Simulation summary

HgCdSeTe in Pmm2, orthorhombic
functional: Stillinger-Weber (force field)
mean atomic volume: 30.8 Å^3/atom

half-Heusler niobium iron antimonide
functional: GW (G0W0@PBE)
computed minimum vertical band gap: 0.851 eV

GeSSe in P3m1, trigonal, -1.5% uniaxial strain parallel to [0001]
functional: PBEsol+D3
energy difference ΔE with respect to the unstrained lattice: 0.731 meV per atom
longitudinal stress in uniaxial tension (+) or compression (−): -0.525 GPa

lithium zirconium nitride in P$\bar{3}$m1, trigonal, +1% uniaxial strain parallel to [11$\bar{2}$0]
functional: PBEsol
remark: without LO-TO splitting
ω$_{max}$(Γ): 624 cm⁻¹